First-principles data

Substitutional gallium on the silicon site (Ga_Si) in RhSi (space group No. 62) (chemical-potential range limited by precipitation of the pure elements or by vacancies forming spontaneously, without other compounds as competing phases) was studied in r2SCAN (remark: not checked against measurements), where its solution energy of Ga under Rh-rich conditions, relative to bulk Ga equals -1.07 eV and its solution energy of Ga under Si-rich conditions, relative to bulk Ga equals 0.62 eV.

tetragonal (P42/nmc) Hf0.5Zr0.5O2 with Sr on 6.25% of the cation sites and W on 6.25% of the cation sites (stress-free, one quasi-random Hf14Zr14Sr2W2O64 cell) was studied in HSE06 (remark: not checked against measurements; the tetragonal cell is distorted, and is tetragonal only on average), where its computed band gap (counting any defect levels) equals 4.5 eV.

Within r2SCAN+rVV10, the etch step (*GeH)(*Si)2SiH + H(g) → (*Si)2SiH2 + *GeH• (H• breaking the Si-Ge dimer bond, from the Si side) on (100) surface of Si₀.₅Ge₀.₅ in the 2×1 reconstruction with one H at each end of every dimer (at a site with one Si that starts bonded to H at 1.49, Si at 2.35, Si at 2.36 and Ge at 2.46 Å, whose 2.46 Å bond breaks, 1.22 nm² cell) (remark: one random arrangement of the alloy) is found to have a Δμ⊥ per cell (initial surface → adsorbed products, outward positive) of -0.01 e Å.

Within r2SCAN on HSE06 geometries, the magnesium-niobium pair (Mg_Hf–Nb_Hf) in baddeleyite-type HfO₂ (charge -2, spin 1/2, about C1 symmetry, nucleus: Mg with 6 O at 2.05 to 2.28 Å, part of the defect, 3.78 Å from the atom with the most spin) is found to have a ²⁵Mg nuclear quadrupole coupling constant of -2.58 MHz and a local spin population from Voronoi analysis of 0.002 electrons.